DFT results

Within DFT (LDA), the (11-20) surface plane of magnesium beryllium oxide (MgBe3O4) in P3m1, no. 156 (film thickness 7.2 Å) is found to have a theoretical band gap of 3.94 eV.
ScInAlGaO6 in Cm, no. 8 was studied in B3LYP, where its theoretical band gap equals 4.97 eV.
SrF2 in Pnma was studied in DFT (PBEsol), where its theoretical band gap equals 7.15 eV.
Within DFT (PBEsol), BaSrCaReS6 in I-4, no. 82 is found to have a theoretical band gap of 0.00 eV.